Cu$_3$Sn [No. 194] by r²SCAN with spin–orbit coupling + Boltzmann transport (remark: the same calculation in r2SCAN missed its lab check) -> ρ$_a$(295 K), phonon-limited 7.76 μΩ cm, phonon-limited electrical resistivity along c at 295 K 6.48 μΩ cm, direction-averaged phonon-limited resistivity at 295 K 7.28 μΩ cm
Hf$_2$Zn [No. 139] by PBEsol + Boltzmann transport with electron-phonon scattering (remark: the same calculation in r2SCAN missed its lab check) -> ρ$_a$(295 K), phonon-limited 27.1 μΩ cm, phonon-limited electrical resistivity along c at 295 K 46.8 μΩ cm, phonon-limited electrical resistivity at 295 K from the direction-averaged conductivity 31.5 μΩ cm, electron mean free path λ at 295 K, from the ρλ product and the phonon-limited resistivity 3.88 nm
clean (100) surface of germanium with p(2×2) ordering of buckled dimers, O atom (bonded to H and C) of intact adsorbed HCOOH, coverage 0.78 per nm² by r²SCAN ΔSCF on r²SCAN+rVV10 geometries (remark: not checked against measurements) -> initial-state part of the O 1s shift (relative to O bonded to H and C in gaseous HCOOH) 1.14 eV
bare RuAl(110), O atom (bonded to C, and to Ru of the surface; O-C 1.24 Å, O-surface Ru 2.17 Å; one of 3 alike) of intact adsorbed W(CO)6, coverage 1.00 per nm² by PBEsol ΔSCF on r²SCAN+rVV10 geometries (remark: its lab check passed, but had no case like this; at best metastable, as a reacted form is lower) -> binding energy E$_b$ of the oxygen 1s level with respect to the Fermi energy after calibration to one experimental line 531.10 eV
an adlayer of atomic N on Al/Ir-terminated IrAl(110), 1.02 nm² cell by optB88-vdW//rev-vdW-DF2 (remark: not checked against measurements; the surface itself rearranges; lies above a mixture of thinner and denser layers in rev-vdW-DF2) -> mean energy of formation per adsorbate from N$_2$(g) at 7.8 per nm² 0.19 eV, mean energy of formation per adsorbate from N$_2$(g) at 9.8 per nm² 0.22 eV
SiH$_3$N(C(CH$_3$)(NCH(CH$_3$)$_2$))(CH(CH$_3$)$_2$)* → SiH$_2$N(C(CH$_3$)(NCH(CH$_3$)$_2$))(CH(CH$_3$)$_2$)* + H* on the Ni/Si-terminated NiSi(111) surface by RPBE//rev-vdW-DF2 -> transition-state energy referenced to the vapor-phase reactant 1.03 eV
gaseous Au(C2H4), name: (ethylene)gold by ωB97M-V without VV10//ωB97X-D3(BJ) -> total dipole moment 3.08 D
CH$_2$CHC adsorbed on the Ru (0001) facet by rev-vdW-DF2 (remark: this method missed its lab check) -> formation energy (reference species: CH$_4$(g), H$_2$(g)) 2.17 eV